DFT results

Q: What does r2SCAN meta-GGA give for ScPd₆Pt in P4/mmm, #123?
A: The first-neighbor distance r(Pd–Pd) is 2.75 Å, the NN Pd–Pt separation is 2.76 Å and the NN Sc–Pd separation is 2.76 Å.

Task: estimate the r2SCAN meta-GGA result for CrTi6S12 in C2/m.
Answer: NN Ti–S separation 2.38 Å and NN Cr–S separation 2.45 Å